Calculations on In₆O₁₂W (R3̄) with r²SCAN (remark: without LO-TO splitting) yield a highest zone-center phonon of 819 cm⁻¹.